DFT results

1. electron-attachment-induced dissociation of gaseous CuBr into Cu⁻ and a neutral bromine atom: CCSD(T)//ωB97X-D3(BJ) (remark: not checked against measurements; includes a large, rough spin-orbit shift) 0 K thermochemical limit for the reaction 2.04 eV
2. the gas-phase dissociative electron attachment e⁻ + IrF2Cl2 → IrF2Cl + Cl⁻: ωB97M-V//ωB97X-D3(BJ) (remark: not checked against measurements) 0 K thermochemical limit for the reaction -1.18 eV
3. gas-phase dissociative ionization e⁻ + RhCp(py) → RhCp + pyridine⁺ + 2 e⁻, py: pyridine: PBE0-D3(BJ)//ωB97X-D3(BJ) (remark: not checked against measurements) 0 K thermochemical limit for the reaction 10.98 eV
4. the gas-phase ion-pair formation e⁻ + GeMeF3 → GeF3⁻ + CH3⁺ + e⁻: r2SCAN-D4//ωB97X-D3(BJ) (remark: not checked against measurements) 0 K thermochemical limit for the reaction 9.94 eV
5. gas-phase ion-pair dissociation e⁻ + YHCl2 → YCl2⁺ + H⁻ + e⁻: PBE0-D3(BJ)//ωB97X-D3(BJ) (remark: not checked against measurements) 0 K thermochemical limit for the reaction 8.85 eV
6. dissociative ionization of gaseous MoO2(OH)2 into MoO(OH)2 + O⁺ + 2 e⁻ by electron impact: ωB97M-V//ωB97X-D3(BJ) (remark: not checked against measurements; a ground state's spin is unsure) 0 K thermochemical limit for the reaction 20.07 eV
7. gas-phase dissociative electron attachment e⁻ + V(OMe) → V + OCH3⁻: B2GP-PLYP-D3(BJ)//ωB97X-D3(BJ) (remark: not checked against measurements; a ground state's spin is unsure) 0 K thermochemical limit for the reaction 2.24 eV
8. gas-phase dissociative ionization e⁻ + ZrCl4(NHMe2) → ZrCl4 + HNMe2⁺ + 2 e⁻: r2SCAN-D4//ωB97X-D3(BJ) (remark: not checked against measurements) 0 K thermochemical limit for the reaction 8.97 eV
9. gas-phase ion-pair formation e⁻ + AlMe3(PH3) → AlMe2(PH3)⁺ + CH3⁻ + e⁻: PBE0-D3(BJ)//ωB97X-D3(BJ) (remark: not checked against measurements) 0 K thermochemical limit for the reaction 8.74 eV
10. dissociative ionization of gaseous SiHFClBr into SiHFBr + Cl⁺ + 2 e⁻ by electron impact: r2SCAN-D4//ωB97X-D3(BJ) (remark: not checked against measurements) 0 K thermochemical limit for the reaction 17.73 eV
11. gas-phase dissociative ionization e⁻ + ZnEt(nBu) → Zn(nBu)⁺ + C2H5 + 2 e⁻: PBE0-D3(BJ)//ωB97X-D3(BJ) (remark: not checked against measurements) 0 K thermochemical limit for the reaction 9.44 eV
12. BHCl + F⁻ channel of DEA to gaseous BHFCl: CCSD(T)//ωB97X-D3(BJ) (remark: not checked against measurements) 0 K thermochemical limit for the reaction 3.86 eV
13. dissociative attachment of an electron to an isolated Co(SiCl3) molecule yielding SiCl3⁻ and atomic Co: CCSD(T)//ωB97X-D3(BJ) (remark: not checked against measurements) 0 K thermochemical limit for the reaction -0.10 eV
14. AgI(g) + e⁻ → Ag(g) + I⁻(g): CCSD(T)//ωB97X-D3(BJ) (remark: not checked against measurements) 0 K thermochemical limit for the reaction -0.59 eV
15. gas-phase dissociative ionization e⁻ + BMe2(NSi2H6) → BMe2⁺ + NSi2H6 + 2 e⁻: ωB97M-V//ωB97X-D3(BJ) (remark: not checked against measurements) 0 K thermochemical limit for the reaction 11.68 eV
16. dissociative ionization of gaseous WCl2Br into WClBr + Cl⁺ + 2 e⁻ by electron impact: PBE0-D3(BJ)//ωB97X-D3(BJ) (remark: not checked against measurements; a ground state's spin is unsure) 0 K thermochemical limit for the reaction 17.40 eV
17. the gas-phase dissociative electron attachment e⁻ + SiMe3(OiPr) → SiMe2(OiPr) + CH3⁻: r2SCAN-D4//ωB97X-D3(BJ) (remark: not checked against measurements) 0 K thermochemical limit for the reaction 3.78 eV
18. dissociative ionization of gaseous BCl2I into BCl2 + I⁺ + 2 e⁻ by electron impact: B2GP-PLYP-D3(BJ)//ωB97X-D3(BJ) (remark: not checked against measurements) 0 K thermochemical limit for the reaction 13.65 eV
19. gas-phase ion-pair formation e⁻ + i-C3F7CN → CF3CFCN⁻ + CF3⁺ + e⁻, parent molecule: heptafluoroisobutyronitrile: PBE0-D3(BJ)//ωB97X-D3(BJ) (remark: not checked against measurements) 0 K thermochemical limit for the reaction 9.70 eV
20. the gas-phase dissociative ionization e⁻ + SiMe2Cl → SiMe2 + Cl⁺ + 2 e⁻: B2GP-PLYP-D3(BJ)//ωB97X-D3(BJ) (remark: not checked against measurements) 0 K thermochemical limit for the reaction 16.70 eV
21. electron-impact ion-pair formation from gas-phase AlH3(AsH3) producing AlH3⁻ and AsH3⁺: r2SCAN-D4//ωB97X-D3(BJ) (remark: not checked against measurements) 0 K thermochemical limit for the reaction 9.66 eV
22. EI fragmentation GeN + e⁻ → N⁺ + Ge + 2e⁻ in the gas phase, parent molecule: germanium mononitride: PBE0-D3(BJ)//ωB97X-D3(BJ) (remark: not checked against measurements; an atom's spin-orbit lowering may be too small) 0 K thermochemical limit for the reaction 18.13 eV
23. gas-phase dissociative ionization e⁻ + BMe2(OAc) → BMe2⁺ + OAc + 2 e⁻: ωB97M-V//ωB97X-D3(BJ) (remark: not checked against measurements) 0 K thermochemical limit for the reaction 11.70 eV
24. gas-phase dissociative ionization e⁻ + PHEt → PH + C2H5⁺ + 2 e⁻: r2SCAN-D4//ωB97X-D3(BJ) (remark: not checked against measurements) 0 K thermochemical limit for the reaction 10.87 eV
25. gas-phase ion-pair formation e⁻ + Ga(CH2SiMe3)Cl2 → GaCl2⁻ + CH2SiMe3⁺ (rearranged) + e⁻: r2SCAN-D4//ωB97X-D3(BJ) (remark: not checked against measurements) 0 K thermochemical limit for the reaction 6.68 eV
26. the gas-phase dissociative ionization e⁻ + SnH2(vinyl) → SnH(vinyl) + H⁺ + 2 e⁻: ωB97M-V//ωB97X-D3(BJ) (remark: not checked against measurements) 0 K thermochemical limit for the reaction 15.38 eV
27. the gas-phase dissociative electron attachment e⁻ + GaCl3(OH2) → GaCl2(OH2) + Cl⁻: ωB97M-V//ωB97X-D3(BJ) (remark: not checked against measurements) 0 K thermochemical limit for the reaction 0.72 eV
28. Co⁺ + I⁻ ion-pair channel in gas-phase electron–CoI collisions: B2GP-PLYP-D3(BJ)//ωB97X-D3(BJ) (remark: not checked against measurements) 0 K thermochemical limit for the reaction 7.34 eV
29. dissociative ionization of gaseous SeO2Br into SeO2 + Br⁺ + 2 e⁻ by electron impact: ωB97M-V//ωB97X-D3(BJ) (remark: not checked against measurements) 0 K thermochemical limit for the reaction 11.79 eV
30. electron-impact cracking of ZrHF gas to ZrF⁺ + H + 2e⁻: B2GP-PLYP-D3(BJ)//ωB97X-D3(BJ) (remark: not checked against measurements) 0 K thermochemical limit for the reaction 9.60 eV
31. gas-phase dissociative ionization e⁻ + BMe2(OH2) → BMe2 + H2O⁺ + 2 e⁻: CCSD(T)//ωB97X-D3(BJ) (remark: not checked against measurements) 0 K thermochemical limit for the reaction 12.73 eV
32. gas-phase ion-pair dissociation e⁻ + GeClI → GeI⁺ + Cl⁻ + e⁻: CCSD(T)//ωB97X-D3(BJ) (remark: not checked against measurements) 0 K thermochemical limit for the reaction 7.54 eV